Computed values

Compound, Space group, Method, E_form [eV atom⁻¹]
Ti₁₁Se₄, "C2/m, #12", r2SCAN, -0.75
AuSc7In8F48, R-3, r2SCAN, -3.32
K₆BaBr₈, "Fm3̄m, #225", r²SCAN+rVV10, -2.06
YIrZn₂, "Cmcm, #63", r2SCAN, -0.56
Na₃ScBr₆, "P3̄1c, #163", r²SCAN+rVV10, -1.85
Ta₂P₄O₁₅, "P2₁, #4", r2SCAN, -2.54
LaCoAl4, Pmma, r2SCAN, -0.50
Mo2RuP, C2/m, r2SCAN, -0.34
Tm2TiO5, Cmcm, r2SCAN, -3.73
ordered Hg₀.₂₅Cd₀.₇₅S, "P4̄3m, #215", r²SCAN+rVV10, -0.64
WSb₇Te₁₆F₄₈, "P1, #1", r²SCAN+rVV10, -2.03
HgCd2Se2S, Cmc21, r²SCAN+rVV10, -0.56